Calculated properties

compound, symmetry, case, method, remark, result
monoclinic Ga₃In₄BN₈, Pm, -, PBE, -, hole effective mass (harmonic mean over directions) 0.146 mₑ
TiCoBi, F-43m, on the lattice of ZrCoBi, r2SCAN, doubtful, hole effective mass (harmonic mean over directions) 0.414 mₑ; maximum local spin moment 0.692 μ_B
rhombohedral InGaZnO₄ (indium gallium zinc oxide), R3m, +1% [112̄0] uniaxial strain, PBE, doubtful, hole effective mass (harmonic mean over directions) 0.978 mₑ
monoclinic PbSnBr₄, P2/m, -, rev-vdW-DF2, -, hole effective mass (harmonic mean over directions) 0.905 mₑ
monoclinic Sn₂SiS₄, P2₁/c, +3% [010] uniaxial strain, LDA, -, hole effective mass (harmonic mean over directions) 1.610 mₑ
tetragonal ScTaO₄ (scandium orthotantalate), I4̄m2, -3% [100] uniaxial strain, PBEsol, -, "hole effective mass (harmonic mean over directions) 1.852 mₑ; E_strained − E_unstrained 12.06 meV per atom; σ (uniaxial, tension positive) -9.508 GPa"
tetragonal SnHfSr₂O₆, P4/mmm, -, PBEsol, doubtful, hole effective mass (harmonic mean over directions) 1.270 mₑ
monoclinic TiSiO₄ (titanium orthosilicate), P2, "+3% (010) biaxial strain, out-of-plane dimension fixed", LDA, doubtful, hole effective mass (harmonic mean over directions) 2.278 mₑ
SnTiZrSe₆, -, "2D sheet, strained +2.4% along both in-plane axes", PBEsol, -, hole effective mass (harmonic mean over directions) 0.288 mₑ; E_strained − E_unstrained 10.51 meV per atom; mean in-plane stress (σ_xx + σ_yy)/2 (negative in compression) 1.678 N/m
Ba2LiAlO4, P4/mmm, -, PBEsol, doubtful, hole effective mass (harmonic mean over directions) 1.894 mₑ
trigonal InBN₂, P3m1, -, PBEsol, -, hole effective mass (harmonic mean over directions) 0.386 mₑ
tetragonal SrO (strontium monoxide), P4/nmm, -, rev-vdW-DF2, doubtful, hole effective mass (harmonic mean over directions) 1.478 mₑ
trigonal ScInO₃, P3m1, -, PBEsol, doubtful, hole effective mass (harmonic mean over directions) 1.267 mₑ
NaReO4, I41/a, -, PBEsol, -, hole effective mass (harmonic mean over directions) 3.108 mₑ
Sr2PbZrO6, Fm-3m, at 2.5 GPa, r2SCAN, doubtful, hole effective mass (harmonic mean over directions) 1.278 mₑ
wolframite-type magnesium wolframate, -, "(010) biaxial strain, ε = -2%", mBJ, doubtful, hole effective mass (harmonic mean over directions) 1.843 mₑ
cubic strontium titanium trioxide, -, -, RPBE, doubtful, hole effective mass (harmonic mean over directions) 1.147 mₑ
rhombohedral Pb₃Si₃N₈, R3, -, PBEsol, doubtful: the gap is so narrow that the bands may be inverted, hole effective mass (harmonic mean over directions) 1.332 mₑ
Sc2O3, R-3c, at 6 GPa, PBE, doubtful, hole effective mass (harmonic mean over directions) 1.375 mₑ
monoclinic AlGa₅P₆, Cm, "(001) biaxial strain, ε = -2%", PBEsol, -, hole effective mass (harmonic mean over directions) 0.242 mₑ; E_strained − E_unstrained 10.56 meV per atom; mean biaxial stress (tension positive) -4.173 GPa
trigonal ordered Sn₀.₅Si₀.₅C, P3m1, "P3m1 ordering, 38% unlike pairs", PBEsol, -, hole effective mass (harmonic mean over directions) 0.500 mₑ; energy per atom referenced to the P3m1-ordered phase with 25% unlike pairs -8.065 meV per atom
trigonal ordered Mg₀.₅Zn₀.₅O, P3̄m1, +2.4% [112̄0] uniaxial strain, PBEsol, -, "hole effective mass (harmonic mean over directions) 1.178 mₑ; E_strained − E_unstrained 3.944 meV per atom; σ (uniaxial, tension positive) 5.439 GPa"
trigonal BiCd₂AsS₆, P3̄1c, -, PBE, doubtful: the gap is so narrow that the bands may be inverted, hole effective mass (harmonic mean over directions) 0.792 mₑ
monoclinic ordered Mg₀.₅Zn₀.₅ZrO₃, Cm, -, PBEsol, doubtful, hole effective mass (harmonic mean over directions) 4.537 mₑ